{"compound": "C12Cl8N4S2", "space_group": "C2/m", "method": "HSE06+D3", "minimum first-shell coordination distance d_min of N [Å]": 1.295, "distance from nitrogen to the furthest atom in its first coordination sphere [Å]": 1.454}